B2GP-PLYP-D3(BJ)//ωB97X-D3(BJ) run on gas-phase dissociative electron attachment e⁻ + MoCpMe(CO)3 → MoMe(CO)3 + Cp⁻ (remark: not checked against measurements) finished: reaction threshold energy from thermochemistry at 0 K = 2.64 eV
PBE0-D3(BJ)/SMD//B3LYP-D4 with no outer waters run on binding of Cl⁻ to [AuCl3(H2O)] in water to give [AuCl4]⁻ and H2O (remark: the same calculation in ωB97M-V/SMD missed its lab check; the method's mean absolute error on like measurements is 8.8 log units) finished: log10 of the stability constant at 25 °C = 17.4
HSE06 ΔSCF on r²SCAN geometries run on amorphous indium gallium zinc oxide with an atomic ratio of In:Ga:Zn = 2:1:3, Ga atom (neighbours O at 1.82, 1.86, 1.87 and 1.88 Å; nearest metal Ga at 2.74 Å), defect-free quenched configuration #1 (remark: not checked against measurements; a learned potential made the glass) finished: Ga 2p binding energy relative to the average for gallium in the defect-free film = 0.09 eV
PBEsol on HSE06 geometries run on Al2O3/GaN(0001), O vacancy (charge +2; 0.8 Å into the amorphous Al2O3 from the interface at the Ga face (0001) of GaN; nearest its centre are O at 1.5 Å, Al at 1.8 Å and O at 1.9 Å) in a stack (remark: atoms' shifts narrowly missed their lab check; one small model of the interface; the glass has partly ordered; includes a wider rearrangement of the stack) finished: initial-state shift in the 2p binding energy of one aluminum atom caused by the defect centered 3.3 Å away = 0.24 eV, initial-state shift in the 1s binding energy of one nitrogen atom caused by the defect centered 3.3 Å away = 0.75 eV, initial-state shift in the 2p binding energy of one aluminum atom caused by the defect centered 3.4 Å away = 0.89 eV, change in Ga 2p binding energy on introducing the defect (initial-state model, single atom, lower in value of 2 kinds of site 3.5 Å from the defect centre) = 0.73 eV, defect-induced Ga 2p XPS binding energy shift in the initial-state approximation for the one atom of the higher-valued of 2 types located 3.5 Å from the center of the defect = 0.84 eV